crystal  symmetry  system  measured  theory  remark  highest spin moment of any atom [μ_B]
La₃NiO₈Pb  Cmcm  -  -  PBE+U  -  2.040
Cs₂Mn₂O₇Pb₂  P-3m1  -  -  r2SCAN  -  2.860
F₁₂SnTl₄V  P-3m1  -  -  LDA  -  0.753
Ba₂FO₃V  P4/nmm  -  -  r2SCAN  -  1.850
Ag₅C₂CrMg₂  P4/mbm  -  -  PBE  -  3.580
NaGdCu2F8  I422  -  -  PBE+U  -  6.850
Ga₁₀Lu₃Ni  Cm  -  -  PBE  -  0.000
EuB2Si2  I4/mcm  -  -  PBE+U  -  6.710
Br₄CuFe  Cmmm  -  -  PBEsol  doubtful  3.550
NiO  R-3m  biaxially strained by +3% in the (0001) plane, cell otherwise fixed  unstrained NiO (rhombohedral, R-3m): ordered moment = 2 μB (for Ni, neutron diffraction)  BLYP  -  1.363
AgFeNaO₂  Cmc2₁  -  -  r2SCAN  -  3.630
SeTeV  P-3m1  -  -  r2SCAN+rVV10  -  1.062